First-principles data

We ran r2SCAN on r2SCAN+rVV10 geometries on a surface Ta atom (bonded to 2 H and 10 Ta, and to S of the adsorbate; 0.1 Å above the adsorbate-free surface's top heavy atom) beside reacted H2S (split into S (on Ta) and 2 × H (on Ta)) on clean Ta(110) surface (surface concentration Γ = 0.81 nm⁻²) (remark: other products may be lower) and found that its Bader charge on Ta in the ground state is 0.58 e and its QTAIM charge of Ta in the presence of the core hole, including the hole's charge is -0.13 e.

We ran DFT-r2SCAN on Ta migration by the vacancy mechanism in HfB2 in P6/mmm (on Hf's site, paired with a vacancy of Hf) and found that its Bader charge of Ta in the lowest-energy configuration is 1.51 e, its μ(Ta) in the lowest-energy state is 0 μ_B, its ground-state relaxation volume is -6.2 Å^3, its d_min(Ta-B) in the lowest-energy configuration is 2.46 angstrom and its d_min(Ta-Hf) in the lowest-energy configuration is 3.09 angstrom.

When a tantalum-for-aluminum substitution (TaAl) in AlTiN2 in No. 141 (alloy with an ordered atomic arrangement) is calculated with DFT-r2SCAN, the net Bader charge of tantalum is 1.96 e, the local magnetic moment on Ta is 0 μ_B, the relaxation volume is 4.8 Å^3 and the nearest Ta–N separation is 2.10 angstrom.

When one excess Ta atom in organosilicate low-k dielectric (SiCOH) with 1/4 of bridges as CH2 (total cell charge 0, mean over cells of the lowest-energy site) is calculated with DFT-r2SCAN (remark: the glass is a bond-switching model), the Ta Bader charge is 1.92 e and the net spin magnetization is 1 μ_B.

When Ta substituting for W in amorphous W50Si20N30 (site-averaged) is calculated with DFT-r2SCAN (remark: a learned potential made the glass), the Ta Bader charge is 1.53 e, the Bader region volume of the Ta atom is 12.9 Å^3, the magnetic moment of Ta is 0 μ_B and the NN distance around Ta is 2.03 angstrom.

When a Ta atom (bonded to 4 N, and to Mo of the surface) of intact adsorbed Ta(NtBu)(NEt2)3 on clean Mo(110) surface (surface concentration Γ = 0.65 nm⁻²) is calculated with r2SCAN on r2SCAN+rVV10 geometries, the Bader charge on Ta in the ground state is 1.77 e, the QTAIM charge of Ta in the presence of the core hole, including the hole's charge is 1.25 e and the increase in the adsorbate's Bader electron population with the core hole (an overestimate of the charge transfer) is 1.22.

We ran DFT-r2SCAN on a tantalum-for-molybdenum substitution (TaMo) in Mo3Si in No. 223 and found that its net Bader charge of tantalum is 0.80 e, its local magnetic moment on Ta is 0 μ_B, its relaxation volume is 2.3 Å^3, its nearest Ta–Mo separation is 2.47 angstrom and its nearest Ta–Si separation is 2.74 angstrom.

When a tantalum-for-titanium substitution (TaTi) in TiSi in No. 62 is calculated with DFT-r2SCAN, the net Bader charge of tantalum is 0.88 e, the local magnetic moment on Ta is 0 μ_B, the relaxation volume is 0.4 Å^3, the nearest Ta–Si separation is 2.58 angstrom and the nearest Ta–Ti separation is 3.17 angstrom.

When a surface Ta atom (bonded to 5 N, and to Ru of the adsorbate; level with the adsorbate-free surface's top heavy atom) beside intact adsorbed Ru(EtCp)2 on clean, distorted cubic TaN(100) surface (surface concentration Γ = 0.65 nm⁻²) is calculated with r2SCAN on r2SCAN+rVV10 geometries (remark: the thin slab distorts; the surface is metastable, as it has a lower form; a lower magnetic state wasn't used; partly dissociated, with a bond stretched by over 18%; a bond of the surface opens), the Bader charge on Ta in the ground state is 1.89 e and the QTAIM charge of Ta in the presence of the core hole, including the hole's charge is 1.45 e.

We ran r2SCAN on r2SCAN+rVV10 geometries on a Ta atom (in Cl4Ta; bonded to 4 Cl, and to 4 Cu of the surface) of the adsorbed product of the step TaCl5 → TaCl4* + Cl* on clean Cu(111) surface (surface concentration Γ = 1.14 nm⁻²) (remark: the product may have lower forms) and found that its Bader charge on Ta in the ground state is 1.94 e, its QTAIM charge of Ta in the presence of the core hole, including the hole's charge is 1.41 e and its increase in the adsorbate's Bader electron population with the core hole (an overestimate of the charge transfer) is 1.29.